RPBE//r2SCAN+rVV10 run on hydroxylated α-cristobalite SiO2(101) surface with a single-silanol density of 4.9 OH/nm², etch step (*O)2(*S)SiF + H2O(g) → (*O)(*S)SiF(OH) + *OH (H2O breaking the Si-O back bond; S in place of one of the site's O neighbours), 1.63 nm² cell (remark: not checked against measurements) finished: E_ads before reaction (negative = bound) = -0.32 eV, energy of reaction, separated reactants to product = 0.82 eV, reaction energy from the separated reactants to the product, at the best site found = 0.24 eV
HSE06-D3(BJ)//r2SCAN+rVV10 with a ωB97M-V cluster correction run on β-Si3N4(0001) with 6.0 NH2 and 6.0 NH per nm², reaction N-SiH2I* + NH2 → N-SiH2(NH2)* + I (ligand's substitution by a radical; following N-H* + SiH2I2 → N-SiH2I* + HI; the grafted Si is bonded to one NH of the surface), 1.50 nm² cell (remark: not checked against measurements) finished: adsorption energy E_ads of the reactant (negative = exothermic) = -0.12 eV, ΔE_rxn (separated reactants → separated products) = -1.10 eV
RPBE//r2SCAN+rVV10 run on Si(001)-(2×1):H, reaction AsH3(g) + H* → AsH2* + H2(g) (exchange with a surface group; the two bonds swap partners) at a surface Si atom, 2.36 nm² cell (remark: not checked against measurements) finished: E_ads before reaction (negative = bound) = 0.20 eV, ΔE_rxn from the separated reactants to the separated products = -0.17 eV, product-complex energy relative to the separated reactants (products adsorbed, not yet desorbed) = -0.14 eV, desorption energy of the gaseous product = -0.04 eV
RPBE//r2SCAN+rVV10 run on H/Ge(110), reaction SnCl2(g) + H* → SnHCl2* (insertion in a surface bond) at a surface Ge atom, 1.36 nm² cell (remark: not checked against measurements) finished: E_ads before reaction (negative = bound) = -0.01 eV, product energy referenced to the separated reactants = 0.22 eV
rev-vdW-DF2//r2SCAN+rVV10 run on Si0.5Ge0.5(100)(2×1) with one Cl per dimer atom, etch step (*Si)2(*SiCl)GeCl + HCl(g) → (*Si)2GeCl2 + *SiHCl (HCl breaking the Ge-Si dimer bond), at a site where one Ge atom starts bonded to Cl at 2.16, Si at 2.40, Si at 2.41, Si at 2.46 Å, 1.22 nm² cell (remark: not checked against measurements; one random arrangement of the alloy) finished: E_ads before reaction (negative = bound) = -0.15 eV, energy of reaction, separated reactants to product = 0.24 eV
HSE06-D3(BJ)//r2SCAN+rVV10 run on unpassivated clean AlN(11-20) surface, reaction In(CH3)3(g) → In(CH3)2* + CH3* (dissociative adsorption; In(CH3)2 goes to the N atom and CH3 to the Al atom) at two bonded surface atoms (bare Al and bare N), 1.07 nm² cell (remark: not checked against measurements) finished: E_ads before reaction (negative = bound) = -2.52 eV
rev-vdW-DF2//r2SCAN+rVV10 run on clean (001) surface of GaAs in the c(4×4)α reconstruction, reaction Ga(CH3)3(g) → Ga(CH3)2* + CH3* (dissociative adsorption; Ga(CH3)2 goes to the As atom and CH3 to the Ga atom) at the two atoms of one dimer (bare Ga and bare As), the dimer is the middle one of its block, 1.28 nm² cell (remark: not checked against measurements) finished: E_ads before reaction (negative = bound) = -0.47 eV, product energy referenced to the separated reactants = -1.14 eV
r2SCAN+rVV10 run on bare β-Ga2O3(010), ligand transfer O* + SO2Cl2 → O-SO2Cl* + Cl*, which hands Cl to a top Ga atom (originally bonded to 3 O), 1.37 nm² cell (remark: not checked against measurements; the surface is metastable, as it has a lower form) finished: E_ads before reaction (negative = bound) = -1.09 eV, energy of reaction, separated reactants to product = -3.82 eV
ωB97M-V//r2SCAN+rVV10 run on a-HfO2 surface, F surface density 6.7 nm⁻², ligand transfer F* + BCl3 → Cl* + BFCl2, which hands Cl to a top Hf atom (originally bonded to 5 F and 1 O), 1.19 nm² cell (remark: not checked against measurements; one patch of a glass that a learned potential made; the surface is metastable, as it has a lower form) finished: E_ads before reaction (negative = bound) = -1.36 eV, ΔE_rxn (separated reactants → separated products) = -0.39 eV, final-state energy before desorption, relative to the separated reactants = -0.78 eV, product desorption energy = 0.39 eV
r2SCAN+rVV10 run on hydroxylated rutile SnO2(110) with 4.7 terminal OH and 4.7 bridging OH per nm², reaction O-H* + MoO2Cl2 → O-MoO2Cl* + HCl (first ligand exchange), 1.29 nm² cell (remark: not checked against measurements; sensitive to the slab's thickness) finished: E_ads before reaction (negative = bound) = -1.04 eV, ΔE_rxn from the separated reactants to the separated products = -0.21 eV, overall reaction energy at the best site found, separated reactants to separated products = -0.32 eV, product-complex energy relative to the separated reactants (products adsorbed, not yet desorbed) = -0.35 eV, desorption energy of the gaseous product = 0.14 eV
HSE06-D3(BJ)//r2SCAN+rVV10 run on otherwise H-covered Si(001)-2×1, with one C atom in the nearest like top site that isn't bonded to the site, reaction SiH2Cl2(g) → SiH2Cl* + Cl* (dissociative adsorption) at the two atoms of one dimer (bare Si and bare Si), 2.36 nm² cell (remark: not checked against measurements) finished: E_ads before reaction (negative = bound) = -0.60 eV, product energy referenced to the separated reactants = -2.56 eV
rev-vdW-DF2//r2SCAN+rVV10 run on OH-terminated amorphous InGaZnO4 (6.9 OH/nm²), reaction O-Si(OEt)3* + H2O → O-Si(OH)(OEt)2* + EtOH (co-reactant's ligand exchange; following O-H* + Si(OEt)4 → O-Si(OEt)3* + EtOH; the grafted Si is bonded to one O of the surface), 1.16 nm² cell (remark: not checked against measurements; one patch of a glass that a learned potential made) finished: E_ads before reaction (negative = bound) = -0.83 eV, ΔE_rxn from the separated reactants to the separated products = 0.19 eV, overall reaction energy at the best site found, separated reactants to separated products = 0.00 eV, product-complex energy relative to the separated reactants (products adsorbed, not yet desorbed) = -0.50 eV, desorption energy of the gaseous product = 0.70 eV
ωB97M-V//r2SCAN+rVV10 run on InP (001) (clean, 2x4 mixed-dimer reconstruction), reaction Al(CH3)3(g) → Al(CH3)2* + CH3* (dissociative adsorption; Al(CH3)2 goes to the P atom and CH3 to the In atom) at the two atoms of one dimer (bare In and bare P), 2.77 nm² cell (remark: not checked against measurements) finished: E_ads before reaction (negative = bound) = -1.15 eV, product energy referenced to the separated reactants = -1.11 eV
r2SCAN+rVV10 run on bare anatase TiO2(101), ligand transfer O* + SOCl2 → O-SOCl* + Cl*, which hands Cl to a top Ti atom (originally bonded to 5 O), 1.55 nm² cell (remark: not checked against measurements) finished: E_ads before reaction (negative = bound) = -0.82 eV, energy of reaction, separated reactants to product = -1.35 eV, reaction energy from the separated reactants to the product, at the best site found = -2.00 eV
rev-vdW-DF2//r2SCAN+rVV10 run on clean Ir(111), reaction Ni(CO)4 → Ni(CO)3* + CO* (dissociative adsorption), 1.02 nm² cell (remark: not checked against measurements) finished: E_ads before reaction (negative = bound) = -3.39 eV, product energy referenced to the separated reactants = -3.86 eV
rev-vdW-DF2//r2SCAN+rVV10 run on hexagonal wurtzite ZnO(0001) surface hydroxylated with 5.6 bridge-bonded OH per nm², reaction O-H* + WF6 → O-WF5* + HF (first ligand exchange), 1.08 nm² cell (remark: not checked against measurements; a more strongly bound state lies off this path; other bonds change too; the polar slab has an unscreened field) finished: E_ads before reaction (negative = bound) = -2.44 eV
rev-vdW-DF2//r2SCAN+rVV10 run on clean Ge0.875Sn0.125(001)-2×1, strained to the lattice of Ge (−1.9%), reaction Si2H6(g) → Si2H5* + H* (dissociative adsorption) at the two atoms of one dimer (bare Ge and bare Ge), 2.56 nm² cell (remark: not checked against measurements; one random arrangement of the alloy) finished: E_ads before reaction (negative = bound) = -0.44 eV, product energy referenced to the separated reactants = -1.32 eV
rev-vdW-DF2//r2SCAN+rVV10 run on unpassivated, adsorbate-free Ge(001) surface, 2×1, reaction BH3(g) → BH2* + H* (dissociative adsorption; BH2 goes to the Ge atom and H to the Sn atom) at neighbouring atoms of two dimers in one row (bare Ge and bare Sn), 2.56 nm² cell (remark: not checked against measurements) finished: E_ads before reaction (negative = bound) = -1.19 eV, product energy referenced to the separated reactants = -0.50 eV, reaction energy at the most stable site found, from separated reactants to product = -1.07 eV
HSE06-D3(BJ)//r2SCAN+rVV10 run on bare α-Al2O3(0001), reaction NH3 → NH2* + H* (dissociative adsorption), 1.37 nm² cell (remark: not checked against measurements) finished: E_ads before reaction (negative = bound) = -1.83 eV, product energy referenced to the separated reactants = -0.99 eV, reaction energy at the most stable site found, from separated reactants to product = -1.18 eV
rev-vdW-DF2//r2SCAN+rVV10 run on bare (100) facet of MgO, ligand transfer O* + SOCl2 → O-SOCl* + Cl*, which hands Cl to a top Mg atom (originally bonded to 5 O), 1.41 nm² cell (remark: not checked against measurements) finished: E_ads before reaction (negative = bound) = -1.55 eV, reaction energy from the separated reactants to the product, at the best site found = -1.15 eV
HSE06-D3(BJ)//r2SCAN+rVV10 run on HfF4 (100), ligand transfer F* + B(CH3)3 → CH3* + BF(CH3)2, which hands CH3 to a top Hf atom (originally bonded to 6 F), 1.52 nm² cell (remark: not checked against measurements) finished: E_ads before reaction (negative = bound) = -0.36 eV, ΔE_rxn (separated reactants → separated products) = 0.64 eV, final-state energy before desorption, relative to the separated reactants = -0.06 eV, product desorption energy = 0.70 eV
RPBE//r2SCAN+rVV10 run on Si0.25Ge0.75 (001) surface, 2×1 reconstruction, no adsorbates, reaction Si2H6(g) → Si2H5* + H* (dissociative adsorption) at the two atoms of one dimer (bare Si and bare Si), 2.51 nm² cell (remark: not checked against measurements; one random arrangement of the alloy) finished: E_ads before reaction (negative = bound) = 0.13 eV, product energy referenced to the separated reactants = -1.52 eV
r2SCAN+rVV10 run on bare (001) face of tetragonal-phase SrTiO3, terminated by a TiO2 plane, etch step CH3Cl(g) → CH3 (on 1 O) + Cl (on 1 Ti) (CH3Cl breaking its C-Cl bond), 1.21 nm² cell (remark: not checked against measurements) finished: E_ads before reaction (negative = bound) = -0.66 eV, energy of reaction, separated reactants to product = -1.48 eV